r2SCAN+rVV10 gives a surface Mo atom (bonded to 2 O and 10 Mo, and to Cl of the adsorbate; 1.1 Å below the adsorbate-free surface's top heavy atom) beside reacted MoOCl4 (split into Cl3MoO (on Mo and O) and Cl (on Mo)) on O(2×1)/Mo(110) with threefold-hollow adsorption at θ_O = 0.5 (coverage = 0.89/nm2) (remark: other products may be lower) a bond length Mo-O of 2.06 Å, a shortest bond length Mo-Mo of 2.67 Å, a longest bond length Mo-Mo of 3.16 Å and a bond length Mo-Cl (to the adsorbate) of 2.56 Å.